Computed values

We ran HSE on Sc_Zr^{0} in ScZrPd4Ga2 (P-6m2, no. 187) (simulation box of 32 atoms) and found that its density of states N(E) averaged over approximately E_F ± 0.4 eV is 0.478 states/eV per atom. When Ti3IrO (Cmcm) is calculated with r²SCAN, the density of states N(E) averaged over approximately E_F ± 0.4 eV is 0.627 states/eV per atom. When P_S (next to 1 Ca and 3 Mo) in Chevrel phase CaMo6S8 (1 out of 16) is calculated with GGA-PBEsol, the ΔE_sub is 1.82 eV. We ran PBEsol+D3 on the Cd5SeTe4(100) surface (I-4m2, no. 119) (9.1 Å thick film) and found that its E_vac − E_CBM is 3.94 eV.